Calculated properties

| crystal | theory | R(Hf-P_LG) in the reactant, LG = leaving group [Å] | total Wiberg-Mayer bond order to the leaving ligand | relaxed stretching force constant of the bond being broken [N/m] | atoms-in-molecules (AIM) charge on the leaving ligand in the reactant [e] | unrelaxed electronic dissociation energy [kJ mol⁻¹] |
|---|---|---|---|---|---|---|
| gas-phase reaction Hf(OMe)4(PMe3) → Hf(OMe)4 + PMe3 | PBE0-D3(BJ) | 2.836 | 0.34 | 55 | 0.11 | 95 |